Simulation summary

Formula	Space group	System	Functional	Remark	Result
Cd2PCl	R3m	+2.4% biaxial strain in the (0001) plane	PET-OMat-S (machine-learned potential)	-	E$_{strain}$ 9.095 meV atom⁻¹; mean in-plane normal stress in the tension-positive convention 1.955 GPa
Sc3InN4	C2/m	-	PBE	-	computed direct band gap 1.435 eV
Cu2InGaO4	C2/m	-2% uniaxial strain along [001]	r2SCAN	doubtful	hole eff. mass (directional harmonic avg.) 2.144 mₑ
In$_{2}$NCl	-	two-dimensional (2D) nanosheet	PBEsol+D3(BJ)	-	electron affinity (EA) 4.4 eV
BaSrHfZrO$_{6}$	P4/nmm	-	PBEsol	-	lattice parameter a 5.860 Å; c-axis lattice parameter 8.286 Å; density ρ 6.895 g/cm³; ⟨d$_{NN}$⟩ 2.228 Å
Ge$_{2}$Sc$_{4}$Se$_{3}$Te$_{5}$	R3m	-	rev-vdW-DF2	-	formation enthalpy -1.0 eV per atom
Hf$_{3}$Si$_{3}$N$_{8}$	P$\bar{6}$	-	PBEsol	doubtful	hole eff. mass (directional harmonic avg.) 3.470 mₑ
tetragonal tungsten disilicide	-	-2% uniaxial strain along [001]	PBEsol	-	softest optical mode frequency at q = 0 (negative if unstable) 263.6 cm-1
Cu$_{4}$Al$_{3}$	C2/m	+1% biaxial strain in the (001) plane	r2SCAN	-	DOS near E$_{F}$ (about ±0.2 eV) 0.241 states/eV per atom; E$_{strain}$ 0.796 meV atom⁻¹; mean in-plane normal stress in the tension-positive convention 0.889 GPa
Sc$_{5}$InN$_{6}$	C2/m	+1.6% biaxial strain in the (001) plane	PBE	-	computed direct band gap 0.942 eV
FeCo$_{2}$PdNi$_{4}$	P$\bar{4}$m2	-	MACE-MPA-0 (machine-learned potential)	-	softest optical mode frequency at q = 0 (negative if unstable) 128.8 cm-1
B2 PtAl	Pm$\bar{3}$m	-	PET-OMAD-S (machine-learned potential)	without LO-TO splitting	maximum zone-center phonon frequency (no LO-TO splitting) 226 cm-1
Hf$_{3}$CoPd$_{2}$Ge$_{3}$	Amm2	+0.75% shear strain between [010] and [100]	PBE	-	⟨d$_{NN}$⟩ 2.564 Å; shortest Co–X distance (X in the first shell) 2.434 Å; maximum distance from Co to its first-shell neighbors 2.437 Å
InGaAlAs3	P3m1	-	PBE	doubtful: the gap is so narrow that the bands may be inverted	electron effective mass 0.03 mₑ
gallium telluride	-	two-dimensional (2D) nanosheet, on the lattice of GaSe	PBE+D3(BJ)	-	electron affinity (EA) 3.6 eV
PdSeS	Pca2$_{1}$	-0.8% biaxial strain in the (001) plane	rev-vdW-DF2	-	maximum distance from Se to its first-shell neighbors 2.466 Å; (001) out-of-plane strain 2.095 %
CoPd3Ge2	Amm2	-	PBEsol	-	density ρ 10.07 g/cm³; ⟨d$_{NN}$⟩ 2.485 Å; lattice parameter a 4.673 Å; cell parameter along the b axis 2.843 Å; c-axis lattice parameter 13.00 Å; mean distance between the germanium site and the 12 closest atoms 2.733 Å
scandium monotelluride	Fm$\bar{3}$m	-	PBE	-	DOS near E$_{F}$ (about ±0.2 eV) 0.724 states/eV per atom; mean carrier speed at the Fermi energy 5.757 10⁵ m/s
W2Al	P42/mnm	+1% biaxial strain in the (110) plane, other dimensions held	PET-OMat-S (machine-learned potential)	-	E$_{strain}$ 5.127 meV atom⁻¹; mean in-plane normal stress in the tension-positive convention 5.251 GPa
trigonal Te	P3221	-	r2SCAN	-	softest optical mode frequency at q = 0 (negative if unstable) 82.25 cm-1
rhombohedral antimony selenide	-	-	vdW-DF-cx	-	arithmetic mean of the Voigt and Reuss shear moduli 24.44 GPa; polycrystalline Young's modulus (Hill) 59.62 GPa; elastic constant C$_{11}$ 89.71 GPa; elastic constant C$_{12}$ 22.31 GPa; elastic constant C$_{13}$ 21.60 GPa; elastic constant C$_{33}$ 37.13 GPa
InGaAlP3	P3m1	-	PBE	-	volume 23 Å³/atom
RuTeSe	Pmn2$_{1}$	-	r2SCAN	-	volume 21 Å³/atom
Hf$_{4}$NbN$_{5}$	Immm	-	PBE	doubtful: it includes the strain energy of another functional's geometry	formation enthalpy -1.7 eV per atom